Computed values

Mo(110) slab with a p(2×1) array of O adatoms in threefold-coordinated hollows (½ monolayer), surface Mo atom (bonded to 10 Mo, and to O of the adsorbate; 1.2 Å below the adsorbate-free surface's top heavy atom) beside reacted HCOOH (split into CHO2 (on Mo) and H (on O)), coverage 0.89 per nm² by r2SCAN ΔSCF on r2SCAN+rVV10 geometries (remark: other products may be lower) => Mo 3d5/2 BE (vs. EF, one-point calibration to experiment) 227.71 eV, ΔEB(Mo 3d5/2) relative to the substrate line -0.19 eV, initial-state contribution to the substrate-referenced molybdenum 3d5/2 binding-energy shift -0.08 eV, Mo 3d5/2 final-state shift vs. the substrate line -0.11 eV